First-principles data

DFT (r2SCAN) predicts that a neutral vacancy on the Fe sublattice (VFe) in orthorhombic FeCo$_2$NiPt$_2$ in Cmmm has a M$_{tot}$(with vacancy) − M$_{tot}$(pristine) of -2.41 Bohr magnetons. DFT (r2SCAN) gives a neutral Cu vacancy in CuAl in Pm-3m a M$_{tot}$(with vacancy) − M$_{tot}$(pristine) of 0.00 Bohr magnetons. DFT (r2SCAN) predicts that a neutral vacancy on the O sublattice (VO) in monoclinic Sr$_2$ScRhO$_6$ in P2$_1$/c has a M$_{tot}$(with vacancy) − M$_{tot}$(pristine) of -2 Bohr magnetons. r2SCAN+rVV10 predicts that a neutral vacancy on the S sublattice (VS) in rhombohedral ZrSnS$_3$ in R-3 has a M$_{tot}$(with vacancy) − M$_{tot}$(pristine) of 0.00 Bohr magnetons. DFT (r2SCAN) gives a neutral N vacancy in Ce2AlN3 in C2/c a M$_{tot}$(with vacancy) − M$_{tot}$(pristine) of 0.73 Bohr magnetons. DFT (r2SCAN) predicts that a neutral N vacancy in YZr5N8 in I-4 has a M$_{tot}$(with vacancy) − M$_{tot}$(pristine) of 0.00 Bohr magnetons. DFT (r2SCAN) gives a neutral Ho vacancy in Ho6Ir5 in Immm (remark: 4f moments left out) a M$_{tot}$(with vacancy) − M$_{tot}$(pristine) of 0.00 Bohr magnetons. DFT (r2SCAN) predicts that a neutral Ni vacancy in CoNi7Si8 in P-1 has a M$_{tot}$(with vacancy) − M$_{tot}$(pristine) of 0.00 Bohr magnetons. DFT (r2SCAN) predicts that a neutral vacancy on the O sublattice (VO) in rhombohedral Cu$_3$HfTa$_3$O$_{12}$ in R-3 has a M$_{tot}$(with vacancy) − M$_{tot}$(pristine) of -2 Bohr magnetons. DFT (r2SCAN) gives a neutral vacancy on the O sublattice (v$_{\mathrm{O}}$) in monoclinic La$_3$V$_2$O$_7$ in C2/m a M$_{tot}$(with vacancy) − M$_{tot}$(pristine) of 0.00 Bohr magnetons. DFT (r2SCAN) predicts that a neutral vacancy on the N sublattice (VN) in trigonal Li$_6$HfZr$_2$N$_6$ in P-31m has a M$_{tot}$(with vacancy) − M$_{tot}$(pristine) of 0.00 Bohr magnetons. r2SCAN+U gives a neutral vacancy on the O sublattice (VO) in monoclinic SrNiO$_3$ in C2/m a M$_{tot}$(with vacancy) − M$_{tot}$(pristine) of 2 Bohr magnetons. r2SCAN+rVV10 predicts that a neutral Bi vacancy in La4ScAu2Bi in I4/mcm has a M$_{tot}$(with vacancy) − M$_{tot}$(pristine) of 0.47 Bohr magnetons. DFT (r2SCAN) gives a neutral vacancy on the Se sublattice (VSe) in orthorhombic CuAsSe in Pbcn a M$_{tot}$(with vacancy) − M$_{tot}$(pristine) of 0.00 Bohr magnetons. DFT (r2SCAN) predicts that a neutral vacancy on the N sublattice (VN) in cubic Hf$_8$Zr$_{13}$Nb$_6$N$_{27}$ in Fm-3m has a M$_{tot}$(with vacancy) − M$_{tot}$(pristine) of 0.00 Bohr magnetons. DFT (r2SCAN) predicts that a neutral N vacancy in Ni4Pt2In2N in P4/mmm has a M$_{tot}$(with vacancy) − M$_{tot}$(pristine) of 0.00 Bohr magnetons. r2SCAN+rVV10 predicts that a neutral S vacancy in YbZrS3 in R-3 has a M$_{tot}$(with vacancy) − M$_{tot}$(pristine) of 0.00 Bohr magnetons. DFT (r2SCAN) gives a neutral Zr vacancy in Hf3Zr9O23 in P1 a M$_{tot}$(with vacancy) − M$_{tot}$(pristine) of 0.00 Bohr magnetons. DFT (r2SCAN) gives a neutral vacancy on the Se sublattice (VSe) in rhombohedral YbY$_2$HfSe$_6$ in R3 a M$_{tot}$(with vacancy) − M$_{tot}$(pristine) of 0.00 Bohr magnetons. DFT (r2SCAN) predicts that a neutral O vacancy in IrO3 in R-3c has a M$_{tot}$(with vacancy) − M$_{tot}$(pristine) of 0.00 Bohr magnetons. DFT (r2SCAN) predicts that a neutral vacancy on the Sn sublattice (VSn) in trigonal MgSnI$_4$ in P-3m1 has a M$_{tot}$(with vacancy) − M$_{tot}$(pristine) of 0.00 Bohr magnetons. DFT (r2SCAN) gives a neutral Re vacancy in RePt in R-3m a M$_{tot}$(with vacancy) − M$_{tot}$(pristine) of 0.00 Bohr magnetons. r2SCAN+U gives a neutral V vacancy in Al2VO4 in Pnma a M$_{tot}$(with vacancy) − M$_{tot}$(pristine) of 1.07 Bohr magnetons. DFT (r2SCAN) predicts that a neutral N vacancy in CuZn19SnGe19N40 in P1 has a M$_{tot}$(with vacancy) − M$_{tot}$(pristine) of -1 Bohr magnetons.